Computed values

With r2SCAN meta-GGA, we obtain for CaAg6Al4 (P-6m2) a spectral width of the hyperbolic regime of 0.00 eV and an average interband dielectric loss factor ε″ over the 800–2500 nm band of 47. Calculations on ramanite-(Cs) (CsB5O6(OH)4·2H2O) with r2SCAN+rVV10 yield a Pugh's ratio B/G of 3.22, a compressional wave velocity of 3.97 km s⁻¹, a transverse elastic wave velocity vt of 1.86 km s⁻¹, a mean sound speed of 2.09 km s⁻¹, a characteristic Debye temperature Θ of 284 K and a minimum lattice thermal conductivity of 0.89 W/(m·K). With r2SCAN meta-GGA, we obtain for K3IrO4 (I4/mmm) a magnitude of the Ir spin magnetic moment with spin-orbit coupling of 0.62 μB, a magnitude of the O spin magnetic moment with spin-orbit coupling of 0.21 μB and a total spin magnetic moment with spin-orbit coupling of 1.88 μB per formula unit. With r2SCAN meta-GGA, we obtain for Cu3(PO4)2·H2O (C2/c) an effective mass of holes in the a direction of 3.5 m_e and a hole effective mass along the b axis of 24 m_e. With r2SCAN+U, we obtain for Ag7CrF12 (R-3) a mean Bader basin volume V_Bader of Ag of 17.5 Å³, a mean Bader basin volume V_Bader of Cr of 7.2 Å³ and a mean Bader basin volume V_Bader of F of 13.5 Å³. With r2SCAN meta-GGA, we obtain for Hf6MnAs2 (P-62m) a magnitude of the Mn spin magnetic moment with spin-orbit coupling of 2.42 μB. With r2SCAN meta-GGA, we obtain for SrZn2Al (Pnma) a free-carrier plasma energy without interband screening of 4.09 eV, a lowest unscreened intraband plasma energy over electric-field directions of 3.11 eV, an energy of the lowest plasmon mode of 11.08 eV, a plasmonic figure of merit −ε′/ε″ at 633 nm of 0.09, a solar absorptance αs (opaque) of 40 % and a VLT (10 nm film) of 22 %. With r2SCAN meta-GGA, we obtain for lanthanum orthoantimonate (P21/c) a main component Vzz of the EFG tensor at La of 10.5 ×10²¹ V/m², a La quadrupolar asymmetry parameter ηQ of 0.86, a magnitude of the La quadrupole coupling constant of 52.3 MHz, a highest zero-field quadrupole resonance frequency of the La nuclei of 10.3 MHz, a main component Vzz of the EFG tensor at Sb of 3.67 ×10²¹ V/m² and a Sb quadrupolar asymmetry parameter ηQ of 0.82. With r2SCAN meta-GGA, we obtain for Sr2InF7 (P21/c) a me* (6° from c*) of 0.66 m_e and an effective mass of electrons in the plane perpendicular to that direction of 0.60 m_e. Calculations on CaBi2Sb (P4/mmm) with r2SCAN+rVV10 yield an ωp of 7.07 eV, a Fermi-surface rms average of vF of 11.4 ×10⁵ m/s, a product of electrical resistivity ρ and carrier mean free path λ of 11.7 ×10⁻¹⁶ Ω m², a lowest plasma frequency ωp of 6.86 eV, a largest intraband plasma frequency of 7.47 eV and a product of resistivity and electron mean free path along the most favourable axis of 10.4 ×10⁻¹⁶ Ω m². With r2SCAN+rVV10, we obtain for La6RhSe5 (C2/m) a volume per atom of 28.0 Å3/atom. With r2SCAN + SOC, we obtain for YSbO2S (P21/m) a SOC-induced valence-band spin splitting of 0.00 meV, a spin-splitting parameter α of the valence band of 0.00 eV Å, a magnitude of the conduction-band spin splitting of 0.00 meV and a spin-splitting parameter α of the conduction band of 0.00 eV Å. With r2SCAN meta-GGA, we obtain for LaPdAu11 (C2/m) a 11 component of the elastic stiffness tensor in Voigt notation of 152 GPa, a 12 component of the elastic stiffness tensor in Voigt notation of 110 GPa, a 13 component of the elastic stiffness tensor in Voigt notation of 111 GPa, a 22 component of the elastic stiffness tensor in Voigt notation of 152 GPa, a 23 component of the elastic stiffness tensor in Voigt notation of 134 GPa and a 33 component of the elastic stiffness tensor in Voigt notation of 169 GPa. Calculations on ZnCoO3 (P-1) with r2SCAN+U yield a computed direct band gap of 1.27 eV. With HSE06 hybrid DFT, we obtain for ZnNbF6 (P312) a computed direct band gap of 2.40 eV. With r2SCAN+rVV10, we obtain for SrRhBi3 (Pmn21) an Im ε_inter at ħω = 3 eV of 15 and an Im ε_inter at ħω = 5 eV of 7.0. With r2SCAN meta-GGA, we obtain for ScAlCr2S6 (R3) a number of electrons in occupied 3d states per Sc atom of 1.6, a number of electrons in occupied 3p states per Al atom of 1.7, a number of electrons in occupied 3d states per Cr atom of 4.7, a centre of gravity of the occupied Cr 3d states with respect to the top of the valence band of -2.23 eV, a number of electrons in occupied 3p states per S atom of 4.7 and a centre of gravity of the occupied S 3p states with respect to the top of the valence band of -2.79 eV. Calculations on Bi6MgO4(PO4)4 (P-1) with r2SCAN meta-GGA yield a distance to the convex hull of 4 meV per atom, a cohesion energy of 4.80 eV per atom, a ρ of 6.96 g/cm3 and a formation energy per atom including spin-orbit coupling of -1.936 eV per atom. Calculations on Fr5AmO6 (C2/m) with r2SCAN meta-GGA yield a mean Bader basin volume V_Bader of Fr of 38.0 Å³, a mean Bader basin volume V_Bader of Am of 13.3 Å³ and a mean Bader basin volume V_Bader of O of 16.4 Å³. Calculations on Na4PrEr3S8 (R-3m) with r2SCAN shifted to the HSE06 gap (remark: 4f levels left out) yield a lowest photon energy with direct absorption coefficient α_dir ≥ 1 μm⁻¹ of 3.81 eV, a computed absorption onset energy minus bandgap of 0.65 eV, a lowest photon energy with direct absorption coefficient α_dir ≥ 10 μm⁻¹ of 3.98 eV, an absorption coefficient at 589 nm from direct transitions of 0.00 per μm and a limiting efficiency of a 0.5-micrometre-thick solar cell based on the direct absorption spectrum of 0.9 %. Calculations on rhombohedral BiAlO3 (R3c) with r2SCAN shifted to the HSE06 gap yield a RI at 589 nm (polarization ⊥ c) of 2.38 and a refractive index along the c axis at 589 nm of 2.32. With r2SCAN meta-GGA, we obtain for BaAu2Zn5 (Immm) a maximum ρλ over the transport axes of 17.1 ×10⁻¹⁶ Ω m². With r2SCAN+rVV10, we obtain for Hg2Te2Cl (P-1) a distance to the convex hull of 62 meV per atom, a cohesion energy of 1.92 eV per atom, a ρ of 7.15 g/cm3 and a formation energy per atom including spin-orbit coupling of -0.359 eV per atom. With r2SCAN + SOC, we obtain for C5H6O4 (P-1) a SOC-induced valence-band spin splitting of 0.00 meV, a spin-splitting parameter α of the valence band of 0.00 eV Å, a magnitude of the conduction-band spin splitting of 0.00 meV and a spin-splitting parameter α of the conduction band of 0.00 eV Å. With r2SCAN meta-GGA, we obtain for Sc2Ag4Zn3 (Fmmm) an Im ε_inter at ħω = 0.5 eV of 71, an Im ε_inter at ħω = 0.75 eV of 48, an Im ε_inter at ħω = 1 eV of 33, an Im ε_inter at ħω = 1.25 eV of 27, an Im ε_inter at ħω = 1.5 eV of 18 and an Im ε_inter at ħω = 2 eV of 14. With r2SCAN+rVV10, we obtain for C24H22Cl2CoN6O2 (P-1) a nearest-neighbour bond length d(H–Cl) of 2.28 Å. With r2SCAN meta-GGA, we obtain for Sc6Co2Te (Immm) a Fermi-level DOS projected onto Sc 3d orbitals (per eV per Sc atom) of 0.67, a Fermi-level DOS projected onto Co 3d orbitals (per eV per Co atom) of 0.40, a Fermi-level DOS projected onto Te 5s orbitals (per eV per Te atom) of 0.021 and a Fermi-level DOS projected onto Te 5p orbitals (per eV per Te atom) of 0.079. With r2SCAN+rVV10 shifted to the HSE06 gap, we obtain for Rb2NaCaCl5 (Cmcm) a refractive index at 589 nm for light polarized along a of 1.65, a refractive index at 589 nm for light polarized along b of 1.64 and a refractive index along the c axis at 589 nm of 1.63. Calculations on SrCu2P4 (Fddd) with r2SCAN meta-GGA yield a P–P nearest-neighbor distance of 2.17 Å, a nearest-neighbour bond length d(Cu–P) of 2.30 Å and a nearest-neighbour bond length d(Sr–P) of 3.12 Å. Calculations on CsSeF6 (R-3m) with r2SCAN meta-GGA yield a main component Vzz of the EFG tensor at F of 20.5 ×10²¹ V/m² and a F quadrupolar asymmetry parameter ηQ of 0.05. With r2SCAN meta-GGA, we obtain for FeCo2Sn3 (Pmma) a magnetization M of 0.00 μ_B/atom. Calculations on strontium tantalum oxynitride (Cc) with r2SCAN meta-GGA yield an electron effective mass along b of 0.57 m_e, an electron m* (∥ c) of 0.58 m_e and a conduction-band effective mass along a of 2.0 m_e.